Calculated properties

compound; space group; system; functional; remark; result
orthorhombic Si2CN4 (silicon carbodiimide nitride); Aea2, #41; interstitial Ti; DD-RSH-CAM; "a lower state may be missing; less sure for a partly filled d or f shell; the carriers may be the host's own; a charge may not be stable; this method missed its lab check"; "charge-state transition level (2-/4-) referenced to the VBM 6.91 eV; charge-state transition level (2-/4-) under the CBM 0.55 eV"
amorphous ternary oxide containing gallium and zinc in a mole ratio of 2 to 1; -; "Ga atom (neighbours O at 1.82, 1.84, 1.90 and 1.94 Å; nearest metal Zn at 2.84 Å; 3.3 Å from the defect) at interstitial H (charge +1; as a hydroxyl; nearest metals Ga at 2.3 Å, Ga at 2.6 Å, Ga at 2.7 Å, Ga at 3.1 Å and Ga at 3.3 Å)"; HSE06 on r²SCAN geometries; "such values missed their lab check; a learned potential made the glass; includes a lasting rearrangement of the glass"; "⁷¹Ga quadrupole coupling C_Q (eQV_zz/h) 25.6 MHz; quadrupole asymmetry parameter η 0.83"
clean GaSb (110); -; neutral N atom on Sb's site, 1.58 nm² cell; r²SCAN+rVV10; this method missed its lab check; "segregation energy, 6th atomic layer → first (top) atomic layer (negative = favourable) -0.75 eV; E(layer 2) − E(layer 6) -0.59 eV; segregation energy from the sixth atomic layer to the third atomic layer, negative if favourable 0.02 eV; ΔE(6→4), negative when favorable -0.10 eV"
non-crystalline In–Ga–Zn oxide with [In]:[Ga]:[Zn] = 1:4:1; -; Ga atom (bonded to 4 O at 1.81 to 1.92 Å) (the higher in coupling of 2 such), defect-free, quenched sample 3; HSE06 on r²SCAN geometries; "such values missed their lab check; a learned potential made the glass"; ⁷¹Ga quadrupole coupling C_Q (eQV_zz/h) 26.3 MHz
wurtzite aluminum nitride; P63mc, #186; interstitial N paired with interstitial N, charge +1, C1 symmetry; PBEsol at r²SCAN's lattice; -; "average distance of 2 N neighbors from the other of the two N atoms in the defect 1.377 angstrom; average N-N bond length to 2 neighbors, for one of the defect's two N atoms 1.378 angstrom"
rock salt AlN with P on 2.08% of the anion sites; -; stress-free, Al48PN47 cell; HSE06 on r²SCAN+rVV10 geometries; the same calculation in r2SCAN+rVV10 missed its lab check; energy relative to the wurtzite phase 340.4 meV per formula unit
Pd_i in amorphous W36Si14N50; -; relaxed from the largest voids, mean over sites; r2SCAN; "this method missed its lab check; a learned potential made the glass; an estimate, as the glass settled further at some sites; single hops understate the barrier to diffusion"; saddle-point solution energy of the lowest-barrier hop vs. bulk Pd 1.49 eV
gaseous La(iPr-fmd)3⁺; -; doublet, cation of: tris(N,N'-diisopropylformamidinato)lanthanum; ωB97X-D3(BJ); -; "minimum La–N distance between central atom and ligand 2.447 angstrom; longest centre–ligand distance r_max(La–N) 2.703 angstrom; minimum N-La-N angle 49 degrees; largest N–La–N bond angle 163 degrees"
amorphous ternary oxide containing indium and gallium in a mole ratio of 1 to 5; -; "O atom (neighbours Ga at 1.85 Å (which has 4 O), Ga at 1.90 Å (5 O), In at 2.10 Å (6 O); 2.37 Å from the defect) at an O vacancy (charge +2; the missing O was bonded to 1 In and 2 Ga; nearest metals In at 2.3 Å, Ga at 2.5 Å, Ga at 2.9 Å, Ga at 3.1 Å and Ga at 3.3 Å)"; r²SCAN with a full core hole; "such values missed their lab check; a learned potential made the glass; includes a lasting rearrangement of the glass"; "chemical shift of the O K absorption edge onset vs. the same atom with the defect absent -0.88 eV; shift in the center of gravity of the O K-edge absorption relative to the same atom without the defect 0.27 eV"
bare Si(100) slab with p(2×2) dimer buckling; -; "Mo atom (in Cl3Mo; bonded to 3 Cl, and to 3 Si of the surface) of reacted MoCl5 (split into Cl3Mo (on Si) and 2 × Cl (on Si)), coverage 0.85 per nm²"; r²SCAN on r²SCAN+rVV10 geometries; other products may be lower; "ground-state partial charge on Mo from Bader analysis 0.98 e; Bader charge of Mo with the core hole (hole charge included) 0.64 e; Mo local magnetic moment (spin part, ground state) 0.98 μB; spin magnetic moment localised on the molybdenum site with the core-level vacancy present 0.90 μB; change in adsorbate Bader electron population from the ground state to the core-hole state (overestimates electron transfer) 0.97"
the reaction HI* → H* + I* on Rh(111) precovered with 1.9 (EtCp) per nm²; -; 1.57 nm² cell; optB88-vdW//rev-vdW-DF2; "the same calculation in rev-vdW-DF2 missed its lab check on clean surfaces' barriers; any barrier to entering the layer is left out; the saddle is mainly another motion than the bond's breaking"; TS energy vs. gas-phase reactant -0.48 eV
cubic ScN (scandium mononitride); Fm-3m, #225; in shear on (110) along [1-10], other stresses relaxed; r2SCAN; past the first instability in r2SCAN; "volumetric strain at a shear strain of 7% 0.8 %; volumetric strain at a shear strain of 10.5% 1.7 %; volumetric strain at a shear strain of 14% 3.0 %; volumetric strain at a shear strain of 17.5% 4.6 %; volumetric strain at a shear strain of 21% 6.4 %; volumetric strain at a shear strain of 24.5% 8.4 %"
amorphous ternary oxide containing indium and zinc in a mole ratio of 5 to 1; -; "In atom (bonded to 5 O; to 6 O without the defect; 2.23 Å from the defect) at an O vacancy (charge +2; the missing O was bonded to 4 In; nearest metals In at 2.2 Å, In at 2.2 Å, In at 2.4 Å, In at 2.4 Å and In at 3.0 Å)"; r2SCAN; "not checked against measurements; a learned potential made the glass; without the cell's charged background, about 0.2 eV higher per unit of positive charge; with the core hole its sign may differ"; "In 1s XPS binding energy shift (initial-state approximation) referenced to the mean of all In sites in the defect-free film 0.15 eV; In 1s binding energy shift in the initial-state approximation, relative to the same atom without the defect 0.26 eV"
Sb on Ta's site in amorphous Ta39Al14N47; -; mean over sites; PBEsol on r²SCAN geometries; "not checked against measurements; a learned potential made the glass; some hops don't start from their lowest state; some hops differ from the host atom's; sites were chosen for an easy hop of the host's atom"; "defect-pair binding energy with a neighbouring V_Ta (positive: attractive, negative: repulsive) -0.21 eV; E_a(vacancy hop) − E_a(Ta self-hop), from barrier difference minus vacancy binding -0.49 eV"
O vacancy with 2 N in place of 2 O beside it near the interface of amorphous SiO2 on amorphous InGaZnO4; -; 6.4 Å into the amorphous InGaZnO4 from interface 1; r2SCAN; "one site in one model; shallow levels aren't counted; the defect moves or rebonds away from this site; a nearby site is lower; a lower state of another sort isn't counted; includes a wider rearrangement of the stack; a more oxidized form may be more stable"; "energetically favored charge state with the Fermi level at the top of the valence band of amorphous InGaZnO4 6 e; most stable charge state when E_F lies at the CBM of a-InGaZnO4 0.00 e"
reaction Hf(CH3O)(MeCp)2(CH3)(NH)* + H* → Hf(CH3O)(MeCp)2(NH)* + CH4* on Hf/N-terminated HfN(100); -; -; harmonic transition-state theory on rev-vdW-DF2; "this method missed its lab check on barriers; a much lower path may exist"; "log10 of the forward reaction rate per site in s⁻¹ at unit coverages and 200 °C -9.5; log10 of the forward reaction rate per site in s⁻¹ at unit coverages and 300 °C -5.4; log10 of the forward reaction rate per site in s⁻¹ at unit coverages and 400 °C -2.6; log10 of the reverse rate constant in s⁻¹ at 300 °C, per site at unit coverages -13.3"
amorphous In-Ga oxide (In:Ga = 2:1); -; "Ga atom (bonded to 4 O; 3.45 Å from the defect) at an O vacancy holding one H (charge +1; as H on metal; the missing O was bonded to 2 In and 2 Ga; nearest metals Ga at 1.8 Å, Ga at 2.6 Å, In at 2.7 Å, Ga at 3.5 Å and Ga at 3.5 Å)"; r2SCAN; "such values missed their lab check; a learned potential made the glass; includes a lasting rearrangement of the glass"; "⁷¹Ga quadrupole coupling C_Q (eQV_zz/h) 14.6 MHz; quadrupole asymmetry parameter η 0.88"
non-crystalline In–Ga–Zn oxide with [In]:[Ga]:[Zn] = 5:1:3; -; O atom (bonded to 2 In and 1 Zn at 2.07 to 2.15 Å), defect-free, quenched sample 5; HSE06 on r²SCAN geometries; "such values missed their lab check; a learned potential made the glass"; C_Q (e²qQ/h) of ¹⁷O 3.68 MHz
cubic RhAl (rhodium aluminide); Pm-3m, #221; one S atom captured by the Rh monovacancy; r²SCAN+rVV10 on rescaled r²SCAN geometries; "not checked against measurements; the small cell strains the interstitial, raising its energy"; "log10 of the vacancy concentration per host atom required to trap 50% of the S at 100 °C -52.3; log10 of the vacancy concentration per host atom required to trap 50% of the S at 400 °C -29.5; log10 of the vacancy concentration per host atom required to trap 50% of the S at 800 °C -18.9"
theta-Al2O3; C2/m; vacancy of O, on the O site with 3 Al neighbours at a mean 1.79 Å, net spin 0 μB at charge 0 and 1 μB at charge -1; r²SCAN + one-dimensional multiphonon theory with HSE06 coupling; "one charge would lose its carrier to a band; such values missed their lab check badly, and real capture can be far faster"; direct multiphonon electron capture cross-section at 300 K, charge state 0 1.9e-19 cm²
nitrogen-substituted ZrO2 in the antipolar orthorhombic Pbca structure (3.12% of anion sites substituted, compensating vacancies on 1.56% of oxygen sites); -; clamped to the polar phase's (111) plane at -2% biaxial strain, in its own lowest orientation, Zr32O61N2 cell; PBEsol; not checked against measurements; calculated band gap (counting any defect levels) 3.14 eV
gas-phase protolysis Pt(CH3)CpI2 + HI → PtCpI3 + CH4; -; -; transition-state theory with Eckart tunneling on ωB97M-V//ωB97X-D3(BJ); this method missed its lab check on rates; "log10 of the reaction efficiency k/k_coll at 100 °C in the high-pressure limit -24.2; log10 of the reaction efficiency k/k_coll at 200 °C in the high-pressure limit -20.0; log10 of the reaction efficiency k/k_coll at 300 °C in the high-pressure limit -17.3; log10 of the reaction efficiency k/k_coll at 400 °C in the high-pressure limit -15.3"
monoclinic zirconium dioxide; P21/c, #14; Ir-on-Zr substitution, charge 0, spin 1/2, about C1 symmetry, nucleus: Zr with 7 O at 2.06 to 2.32 Å, 3.36 Å from the atom with the most spin; PBEsol on HSE06 geometries; -; integrated spin magnetization in the atom's Voronoi volume 0.002 electrons
wurtzite gallium(III) nitride; -; Sc-on-Ga substitution paired with a vacancy on the N sublattice, charge +2, spin 1/2, about Cs symmetry, nucleus: Ga with 4 N at 1.93 to 2.00 Å, 5.52 Å from the atom with the most spin, mean of 2 alike; HSE06; "rough, as it's sensitive to the k-mesh; the isotropic part lacks core polarization"; "principal value of A(⁶⁹Ga) closest to zero 24.2 MHz; gallium-69 hyperfine parameter along the principal axis of second-strongest coupling 24.5 MHz; ⁶⁹Ga principal hyperfine coupling constant (largest in magnitude) 30.4 MHz"
aq. reaction producing Ti(OH)(OOH)(OSiH3)2 + SiH3(OH) from H2O2 + Ti(OH)(OSiH3)3; -; undissociated molecules at 1 mol/L in pure water, no explicit solvent; LC-ωPBE-D3(BJ)/SMD//B3LYP-D4; checked against only a few measurements; free energy of reaction ΔG_r (T = 25 °C) 20.4 kJ mol⁻¹
reaction Co(tmeda)Cl2* → Co(tmeda)Cl* + Cl* on Co(0001); -; tmeda: tetramethylethylenediamine; r²SCAN+rVV10//rev-vdW-DF2; "this method puts whole depositions too far uphill; a bond is so stretched that an adsorbate may be little more than its pieces; a pose with a barely broken bond is lower"; ΔE_rxn (species adsorbed separately) 0.14 eV
amorphous ternary oxide containing indium and gallium in a mole ratio of 1 to 2; -; "Ga atom (neighbours O at 1.79, 1.89 and 1.90 Å; H at 1.53 Å; nearest metal Ga at 3.06 Å; 1.53 Å from the defect) at interstitial H (charge -1; as H on metal; nearest metals Ga at 1.5 Å, Ga at 1.9 Å, Ga at 2.8 Å, In at 3.0 Å and Ga at 3.1 Å)"; HSE06 on r²SCAN geometries; "such values missed their lab check; a learned potential made the glass; usually not the lowest form at this charge"; "⁷¹Ga quadrupole coupling C_Q (eQV_zz/h) -32.5 MHz; quadrupole asymmetry parameter η 0.35"
wurtzite GaN alloyed with Be and Ge at 16.7% and 16.7% of the cation sites, respectively; -; stress-free, one quasi-random Ga32Be8Ge8N48 cell, single domain; r²SCAN+rVV10; this method missed its lab check; "piezoelectric charge constant d33 2.0 pm/V; piezoelectric charge constant d31 -1.0 pm/V; piezoelectric charge constant d15 -2.1 pm/V; piezoelectric strain coefficient d33,f of a laterally clamped film, along c 1.51 pm/V"
EtSH adsorbed on α-cristobalite SiO2(101) with 4.9 OCH3 per nm²; -; coverage 0.61 per nm², intact; HSE06-D3//r²SCAN+rVV10; "not checked against measurements; distant slab atoms move, so it may depend on the cell's size; at best metastable, as a reacted form is lower in r2SCAN+rVV10"; E_ads (negative for stable adsorption) -0.44 eV
Ti(OiPr)4 adsorbed on bare TiN(111), ending in Ti; -; coverage 0.68 per nm², intact; r²SCAN+rVV10; "may include a change of the slab's magnetic state; the slab's magnetism is unchecked; the slab's magnetism is probably much exaggerated; at best metastable, as a reacted form is lower in r2SCAN+rVV10"; "minimum Ti–Ti bond length, adsorbate to surface 2.67 angstrom; shortest adsorbate–surface C–Ti distance 2.52 angstrom; shortest adsorbate–surface O–Ti distance 2.17 angstrom; shortest adsorbate–surface H–Ti distance 1.95 angstrom; maximum change in Ti–O bond length upon adsorption 0.318 angstrom; maximum change in C–O bond length upon adsorption 0.071 angstrom"
metal–ferroelectric–metal stack (P4mm KNbO3 (001) film, IrAl (001) electrodes with Ir termination, short-circuited); -; 16 cation planes thick, ending in NbO2 below and KO above, CsCl-type IrAl strained to fit the film, abrupt single-domain model, polarized toward the top interface; PBEsol with a finer k-mesh on r²SCAN+rVV10 geometries; "the same calculation in HSE06 missed its lab check; the electrode is strained by up to 6.1%; sensitive to the k-mesh; carriers spilled into the film in r2SCAN+rVV10, so barriers and fields reflect a pinned band edge, not the interface"; "E_C − E_F at the interface that the polarisation points away from 0.06 eV; conduction-band offset from the electrode Fermi level (P toward the interface) -0.17 eV; hole injection barrier at the electrode from which the polarization points away 1.49 eV; hole Schottky barrier height with polarization pointing toward the interface 1.72 eV"
clean, dimerized Si0.5Ge0.5(100) with p(2x2) dimer buckling; -; "surface Si atom (bonded to Si and 2 Ge, and to Cl of the adsorbate; 0.7 Å below the adsorbate-free surface's top heavy atom) beside intact adsorbed SiMe3Cl, coverage 0.82 per nm²"; r²SCAN+rVV10; "one random arrangement of the alloy; at best metastable, as a reacted form is lower"; "Si–Si bond length 2.36 angstrom; length of the shortest silicon–germanium bond 2.40 angstrom; longest Si–Ge bond length 2.51 angstrom; surface–adsorbate Si–Cl bond length 2.48 angstrom"